Calculated properties

formula & symmetry & system & functional & remark & result & measured \\
\hline
Ru1 Ta5 & #65 & - & DFT (LDA) & - & density of states within about 0.2 eV of the Fermi energy 0.801 states/eV per atom & - \\
Cr1 N5 Nb3 Ru1 & #44 & - & DFT-PBEsol & - & density of states within about 0.2 eV of the Fermi energy 0.466 states/eV per atom; spin polarization around the Fermi energy 20.78 %; maximum spin magnetic moment on a single atom 2.466 Bohr magnetons & - \\
Br1 In1 Te1 & #12 & with the lattice vectors of RhTeBr & rev-vdW-DF2 & - & density of states within about 0.2 eV of the Fermi energy 0.173 states/eV per atom & - \\
Li1 Pt3 Sb4 Sr2 & #115 & - & DFT-r2SCAN & - & density of states within about 0.2 eV of the Fermi energy 0.350 states/eV per atom & - \\
Au6 In1 Sn1 & #65 & applied [100]–[010] shear of +1.5% & rSCAN & - & density of states within about 0.2 eV of the Fermi energy 0.346 states/eV per atom & - \\
Au1 Ir4 Sn5 & #123 & - & DFT (LDA) & doubtful & density of states within about 0.2 eV of the Fermi energy 0.610 states/eV per atom & - \\
Co1 Pt3 & #221 & -1% isotropic strain within the (110) plane & mTASK & - & density of states within about 0.2 eV of the Fermi energy 0.676 states/eV per atom; average band velocity magnitude at EF 4.780 10⁵ m/s; spin polarization around the Fermi energy -11.55 %; maximum spin magnetic moment on a single atom 2.378 Bohr magnetons & unstrained Co1 Pt3 (Cu3Au type, Pm-3m): ordered moment = 1.64 μB (for Co, atomically ordered) \\
ordered Ta1.5Nb0.5WAg & #25 & external pressure of 6 GPa & MVS & - & density of states within about 0.2 eV of the Fermi energy 0.778 states/eV per atom & - \\